bare α-Al2O3(0001), C atom (in C4H12NSi; bonded to 3 H and Si; one of 2 alike) of reacted SiMe2(NMe2)2 (split into C4H12NSi (on Al and O) and C2H6N (on Al)), coverage 0.73 per nm² | HSE06 ΔSCF on r2SCAN+rVV10 geometries (remark: not checked against measurements; other products may be lower) | core-level C 1s binding-energy shift (relative to C bonded to 3 H and Si in gaseous SiMe2(NMe2)2): -0.53 eV
bare Ir(111), C atom (bonded to 3 H and N; one of 10 alike) of intact adsorbed Ta(NMe2)5, coverage 0.98 per nm² | PBEsol ΔSCF on r2SCAN+rVV10 geometries (remark: not checked against measurements; partly dissociated, with a bond stretched by over 18%; the hole is probably overscreened in this small cell; a charge-transfer final state, so the main line may lie higher) | core-level C 1s binding-energy shift (relative to C bonded to 3 H and N in gaseous Ta(NMe2)5, after adding the adsorbate-free surface's work function): 0.69 eV
amorphous SiO2 with 4.1 OH per nm², C atom (in C8H18N2W; bonded to 3 H and C; one of 6 alike) of the adsorbed product of the step O-H* + O-W(NtBu)2(NMe2)* → (O)2W(NtBu)2* + HNMe2 (earlier: W(NtBu)2(NMe2)2 binds at O-H and loses NMe2 as HNMe2), coverage 0.69 per nm² | PBEsol ΔSCF on r2SCAN+rVV10 geometries (remark: not checked against measurements; one small patch, and a learned potential made the glass; the surface is metastable, as it has a lower form; the product may have lower forms) | core-level C 1s binding-energy shift (relative to C bonded to 3 H and C in gaseous W(NtBu)2(NMe2)2): -0.10 eV
ordered Hf0.5Zr0.5O2 (Pc), C_{O}–N_{O} complex, polar orthorhombic phase, Hf and Zr in alternate (001) planes, charge -1, on the O site with 2 Hf at 2.12 to 2.24 Å and 2 Zr at 2.15 to 2.26 Å and the O site with 2 Zr at 2.04 to 2.16 Å and 1 Hf at 2.13 Å, atom: C with 1 N at 1.52 Å, 4 Zr at 2.21 to 2.88 Å and 2 Hf at 2.31 to 2.90 Å, part of the defect | PBEsol ΔSCF on r2SCAN geometries (remark: such values missed their lab check) | core-level C 1s binding-energy shift (relative to C on O's site at charge -2): 2.25 eV
model 4 of SiO2 on polar 4H-SiC surfaces, C atom (bonded to 1 C at 1.52 Å and 3 Si at 1.95 to 2.01 Å; 1.5 Å from the defect's centre; 1.3 Å into the 4H-SiC from the interface at the Si face (0001) of 4H-SiC) at a C dangling bond (backed by three C, a C on a Si site of the top layer) (charge +1; 1.2 Å into the 4H-SiC from the interface at the Si face (0001) of 4H-SiC) in a stack | PBEsol ΔSCF on HSE06 geometries (remark: atoms' shifts narrowly missed their lab check; one small model of the interface) | core-level C 1s binding-energy shift (relative to the mean line inside the 4H-SiC without the defect): 1.56 eV | initial-state part of the C 1s shift (relative to the mean line inside the 4H-SiC without the defect): 1.60 eV | final-state (screening) part of the C 1s shift (relative to the mean line inside the 4H-SiC without the defect): -0.04 eV
adsorbate-free In2O3(111) in the bixbyite structure, C atom (in C2H6N; bonded to 3 H and N; one of 2 alike) of the adsorbed product of the step SiMe3(NMe2) → SiMe3* + NMe2*, areal coverage of 0.56 per square nanometer | HSE06 ΔSCF on r2SCAN+rVV10 geometries (remark: not checked against measurements; the product may have lower forms) | core-level C 1s binding-energy shift (relative to C bonded to 3 H and N in gaseous SiMe3(NMe2)): -0.78 eV
clean (-111) face of HfO2 in the monoclinic phase, C atom (bonded to 3 H and N; C-N 1.45 Å; one of 7 alike) of intact adsorbed Hf(NMe2)4, areal coverage of 0.76 per square nanometer | HSE06 ΔSCF on r2SCAN+rVV10 geometries (remark: not checked against measurements) | core-level C 1s binding-energy shift (relative to C bonded to 3 H and N in gaseous Hf(NMe2)4): -0.41 eV
elemental silicon (Si), Ge_{Si}–C_{i} complex, charge 0, atom: C with 3 Si at 1.73 to 1.81 Å, part of the defect | HSE06 ΔSCF on r2SCAN geometries (remark: such values missed their lab check; one k-point can split like atoms by about 0.3 eV) | core-level C 1s binding-energy shift (relative to C on Si's site at charge 0): -2.56 eV
bare Co(0001), C atom (in C7H10Pt; bonded to 3 C and Pt) of reacted Pt(MeCp)Me3 (split into C7H10Pt (on Co) and 2 × CH3 (on Co)), coverage 1.19 per nm² | RPBE ΔSCF on r2SCAN+rVV10 geometries (remark: not checked against measurements; other products may be lower) | core-level C 1s binding-energy shift (relative to C bonded to 3 C and Pt in gaseous Pt(MeCp)Me3, after adding the adsorbate-free surface's work function): -1.41 eV
pristine TiN(100), C atom (bonded to 3 H and Ga, and to Ti of the surface) of intact adsorbed GaMe3, areal coverage of 0.86 per square nanometer | r2SCAN ΔSCF on r2SCAN+rVV10 geometries (remark: not checked against measurements; the hole is probably overscreened in this small cell) | core-level C 1s binding-energy shift (relative to C bonded to 3 H and Ga in gaseous GaMe3, after adding the adsorbate-free surface's work function): -2.26 eV | final-state (screening) part of the C 1s shift (relative to C bonded to 3 H and Ga in gaseous GaMe3, after adding the adsorbate-free surface's work function): -2.13 eV
(2×1)-reconstructed Ge(100) surface with each dimer atom capped by one H, C atom (in C3H9Si; bonded to 3 H and Si; one of 3 alike) of the adsorbed product of the step Ge-H* + SiMe3(NMe2) → Ge-SiMe3* + HNMe2, areal coverage of 0.78 per square nanometer | HSE06 ΔSCF on r2SCAN+rVV10 geometries (remark: not checked against measurements; the product may have lower forms) | core-level C 1s binding-energy shift (relative to C bonded to 3 H and Si in gaseous SiMe3(NMe2)): -0.89 eV
Ru(0001), with a quarter layer of O in hcp hollows (2×2), C atom (bonded to O and Co, and to 3 Ru of the surface; one of 2 alike) of intact adsorbed CoCp(CO)2, coverage 0.99 per nm² | r2SCAN ΔSCF on r2SCAN+rVV10 geometries (remark: not checked against measurements) | core-level C 1s binding-energy shift (relative to C bonded to O and Co in gaseous CoCp(CO)2, after adding the adsorbate-free surface's work function): -2.22 eV | initial-state part of the C 1s shift (relative to C bonded to O and Co in gaseous CoCp(CO)2, after adding the adsorbate-free surface's work function): 1.09 eV | final-state (screening) part of the C 1s shift (relative to C bonded to O and Co in gaseous CoCp(CO)2, after adding the adsorbate-free surface's work function): -3.31 eV